First-principles data

According to PET-OMAD-S (machine-learned potential), AlAuTi in I4mm, tetragonal has a ΔEf of -0.45 eV atom⁻¹.

At the AM05 level, CaNiF6 in R-3 (+4.5% uniaxial strain along [1-100]) shows an elastic strain energy of 0.662 meV per atom and a uniaxial tensile stress (negative in compression) of 0.956 GPa.

According to optB86b-vdW, GaCoLa2Sb in P4/mmm, tetragonal (remark: doubtful: it includes the strain energy of another functional's geometry) has a ΔEf of -0.72 eV atom⁻¹.

At the r2SCAN level, BeZnCd4Se6 in Cm (remark: without LO-TO splitting) shows a highest phonon wavenumber at q = 0 (without LO–TO splitting) of 438 cm⁻¹.

At the r2SCAN level, CoZn3N in P4/mmm, tetragonal (remark: without LO-TO splitting) shows a highest phonon wavenumber at q = 0 (without LO–TO splitting) of 733 cm⁻¹.

According to DSH, Bi2CaO6 in P-31m, trigonal (+0.5% biaxial strain in the (0001) plane) has a calculated bandgap of 3.87 eV.

At the PET-OMat-S+D3(BJ) (machine-learned potential) level, Ba4SbBr5 in Immm, orthorhombic shows a ΔEf of -2.13 eV atom⁻¹.

At the r2SCAN level, K2CrO2 in P-3m1 shows a ΔEf of -1.24 eV atom⁻¹.

At the r2SCAN-L level, TaLaSr2O6 in R-3, rhombohedral (on the lattice of Ba2LaTaO6) shows a calculated smallest direct gap of 4.039 eV.

At the r2SCAN+D3(BJ)-ATM level, Ba3SiSe2S2O in Cm, monoclinic shows a static dielectric constant ε0 of 12.0.

At the rev-vdW-DF2 level, Zr2Si3C5 in I-4m2, tetragonal (on the lattice of Ti2Si3C5) shows an electronic DOS in a window of about ±0.2 eV centered on the Fermi energy of 0.114 states/eV per atom.

At the HSE06 level, GaAl2MgBa in F222, orthorhombic shows an electronic DOS in a window of about ±0.4 eV centered on the Fermi energy of 0.297 states/eV per atom and a mixing energy relative to BaMgGa3 and BaMgAl3 in the I-4m2 structure of 27.34 meV per atom.

According to r2SCAN+rVV10, MoK2Br6 in R-3, rhombohedral has a density of 3.992 g/cm³, a ⟨dNN⟩ of 2.722 Å, a lattice parameter a of 7.319 Å, a c-axis length of 17.58 Å and a K-site bond length averaged over the 6 nearest neighbours of 3.490 Å.

At the r2SCAN level, Ga5In3P2As6 in R3m, rhombohedral (+1.6% biaxial strain in the (0001) plane, other dimensions held) shows a frequency of the lowest Γ-point optical mode (negative values denote imaginary frequencies) of 27.75 cm⁻¹.

At the HSE06+D3 level, chlorine monofluoride in P21/c, monoclinic (at 3 GPa) shows a calculated smallest direct gap of 3.969 eV.

At the PBEsol level, TaNa2RbSe4 in I-42m, tetragonal shows a single-crystal elastic constant C44 of 4.76 GPa.

According to PET-OMat-S (machine-learned potential), CdBe3S4 in P-43m, cubic has an average volume per atom of 17.1 Å3/atom.

According to HSE06, WHf2Se2Te4 in P3m1, trigonal (remark: doubtful: it includes the strain energy of another functional's geometry) has a ΔEf of -0.75 eV atom⁻¹.

According to PBEsol, Ag4Si in Im-3m, cubic has a ΔEf of 0.19 eV atom⁻¹.

According to PBEsol, Mo2Ti3 in R-3m, rhombohedral has an electronic DOS in a window of about ±0.2 eV centered on the Fermi energy of 1.269 states/eV per atom, a Voigt–Reuss–Hill shear modulus of 57.65 GPa, a Hill-averaged Young's modulus of 154.8 GPa, a single-crystal elastic constant C11 of 241.8 GPa, a single-crystal elastic constant C12 of 142.4 GPa and a single-crystal elastic constant C13 of 110.0 GPa.

At the MACE-MPA-0 (machine-learned potential) level, Ga2Na2O2SSe in Pm, monoclinic (+1% biaxial strain in the (001) plane) shows an elastic strain energy of 1.048 meV per atom and an average in-plane stress (tensile positive) of 0.840 GPa.

At the LDA level, ordered Zn0.75Cd0.25P2 in P1, triclinic (remark: doubtful: it includes the strain energy of another functional's geometry) shows a ΔEf of -0.20 eV atom⁻¹.

According to LDA+U, BiVO5 in C2/c, monoclinic has a calculated smallest direct gap of 1.065 eV.

At the r2SCAN+D3(BJ)-ATM level, sodium peroxide in P-6m2, hexagonal shows a Γ-point frequency of the computational cell's topmost phonon branch of 778.9 cm⁻¹.

At the PBEsol level, MoAl in Fd-3m shows an electronic DOS in a window of about ±0.2 eV centered on the Fermi energy of 0.279 states/eV per atom, a Drude plasma energy ħω_p averaged over directions of 3.572 eV and an orientation-averaged ρλ product of 21.20 10⁻¹⁶ Ω m².

According to vdW-DF, InRh3 in Pm-3m, cubic has a frequency of the lowest Γ-point optical mode (negative values denote imaginary frequencies) of 109.2 cm⁻¹.

At the HSE06 level, GaCuI4 in I-4, tetragonal (at 1.5 GPa) shows a calculated bandgap of 2.82 eV.

At the r2SCAN level, Ir2MoTi3 in Cmmm, orthorhombic (+0.5% biaxial strain in the (001) plane) shows a maximum first-shell bond length around titanium of 2.712 Å and a strain perpendicular to the (001) plane of -0.470 %.

According to PBEsol, Fe3Mn2 in C2/m, monoclinic has an electronic DOS in a window of about ±0.2 eV centered on the Fermi energy of 1.420 states/eV per atom, a spin polarization near the Fermi level of 47.90 %, a Voigt–Reuss–Hill shear modulus of 99.59 GPa, a Hill-averaged Young's modulus of 263.3 GPa, a max. atomic spin moment ms of 2.066 Bohr magnetons and a νH of 0.322.

According to r2SCAN-L, ZnHgMg4O6 in C2/m, monoclinic (remark: doubtful: it includes the strain energy of another functional's geometry) has a ΔEf of -2.14 eV atom⁻¹.

According to PBEsol, AuNbTi in P4/nmm, tetragonal (+0.8% uniaxial strain along [100]) has an average volume per atom of 16.8 Å3/atom.

According to PBEsol, Pt2Ta in Immm, orthorhombic has an electronic DOS in a window of about ±0.2 eV centered on the Fermi energy of 0.503 states/eV per atom, a mean Fermi speed of 6.282 10⁵ m/s, a Voigt–Reuss–Hill shear modulus of 122.4 GPa, a Hill-averaged Young's modulus of 321.2 GPa, a Drude plasma energy ħω_p averaged over directions of 6.137 eV and an orientation-averaged ρλ product of 9.207 10⁻¹⁶ Ω m².